DFT results

Sc5ZrCo4 (No. 123) by DFT-r2SCAN => net spin moment 0.0 μB per atom
MnNi4Al3 (No. 229) by DFT-r2SCAN => calculated bandgap energy 0.0 eV
Sc2GeO5 (No. 15) by r2SCAN+rVV10 => calculated density 4.00 g/cm3, E_compound − E_competing phases 15 meV/atom, cohesive energy Ec 6.51 eV atom⁻¹
TaV3Se8 (No. 187) by r2SCAN+rVV10 => mean atomic volume 21 A^3/atom
Cu5Au3 (No. 65) by RPBE (remark: on (221)) => RPBE electric double-layer capacitance 15.8 μF/cm², E_pzc from RPBE 0.00 V
AgAlTeSe (No. 9) by r2SCAN+rVV10 => mean atomic volume 27 A^3/atom
CsHgScTe3 (Cmcm) by DFT-r2SCAN => calculated bandgap energy 1.1 eV
AlGeSe (R-3m) by r2SCAN+D4 => interlayer slip barrier per unit area 1.22 meV/Å^2, interlayer sliding barrier (at the harder gap if there are two) 1.22 meV/Å^2
Tl2LaCl5 (No. 62) by an estimate of Ce³⁺'s light (r2SCAN+U ΔSCF and a learned potential's force constants, scaled to measurement) => est. Ce(III) 5d-to-4f transition energy in emission 3.63 eV
Co4GaGe3 (No. 146) by DFT-r2SCAN (remark: 66% if the elements aren't told apart) => percentage of total facet area from the dominant form in the equilibrium morphology 36 %
O1-NiO2 (No. 164) by r2SCAN+U+rVV10 => net spin moment 0.0 μB per atom
BiCu3Te3 (No. 148) by r2SCAN+rVV10 => formation energy 0.0 eV atom⁻¹
open-framework Si (Si24), substitutional S atom (S_Si) by r2SCAN, against HSE06's band edges => donor depth below Ec 0.52 eV, acceptor charge transition level referenced to the VBM 0.95 eV, deepest defect level measured from the nearest band edge 0.52 eV
Al2GeTe (No. 122) by G0W0@r2SCAN (with r2SCAN's spin-orbit coupling added) => calculated minimum direct band gap (G0W0+SOC) 1.69 eV, calculated Eg,dir − Eg (G0W0+SOC) 0.00 eV
L21 Fe2TaGa (110) by DFT-r2SCAN => γ_surf 2.2 J m-2
Ti2C (Fd-3m), (100) surface by DFT-r2SCAN => r2SCAN E_ads(NH3, molecular) -0.89 eV